Simulation summary

Zr3Ag4 in I4/mmm, (107) surface by r²SCAN => surface energy 1.6 J/m²
Mn2Fe in I4/mmm by r²SCAN => net magnetic moment 0.0 μB per atom
Ta2NbWS8 in No. 44 by rev-vdW-DF2 => density 6.60 g/cm³, energy above competing phases 6 meV/atom, states at Fermi level 0.60 per eV per atom
double perovskite Sr2MgUO6, (110) face by r²SCAN => surface energy 1.1 J/m²
ScNiCu in Pnma, (001) surface, no spin by r²SCAN => work function 3.2 eV
Hf5TaC4 in No. 12 by r²SCAN => bulk modulus 194 GPa
Cr8O21 in No. 2 by HSE06, on the structure from r2SCAN, of the electrons alone, at long wavelengths => birefringence 0.184, refractive index 2.006
CdInSbTe in No. 160, (01-18) face by r²SCAN => surface energy 0.3 J/m²
Sc2Ti2N3 in No. 12 by r²SCAN => mean linear thermal expansion at 300 K in the full quasi-harmonic approximation by r2SCAN 6.7 10⁻⁶/K, share of the positive part of the expansion at 300 K that modes with a negative Grüneisen parameter cancel, by r2SCAN 0.00 %
MnIrO4 in No. 65 by r2SCAN+rVV10 => net magnetic moment 0.3 μB per atom
Cu2MgO4 in No. 141 by r2SCAN+U => net magnetic moment 0.0 μB per atom
Sc3Ge2S in Immm by r²SCAN => density 4.35 g/cm³, energy above competing phases 81 meV/atom, cohesive energy 5.05 eV/atom, states at Fermi level 0.42 per eV per atom
Ba4LaO(BO3)3 in No. 8 by r²SCAN => net magnetic moment 0.0 μB per atom
chalcopyrite CdSnP2 in I-42d, temperature: 300 by HSE06 => lattice thermal conductivity along c at 300 K by the Boltzmann equation in HSE06 20.42 W/(m K) [experiment: thermal conductivity 14 W/(m K) (chalcopyrite, 300 K)]
Mg3ZnS4 in P-43m by HSEsol => computed least direct gap 4.03 eV, density 2.57 g/cm³, energy above competing phases 58 meV/atom
Ti4WC5 in No. 166 by r2SCAN, with independent particles => film's extinction coefficient k at 193 nm 2.21, film's refractive index n at 193 nm 1.91, thickness for an optical density of 3 at 193 nm 48 nm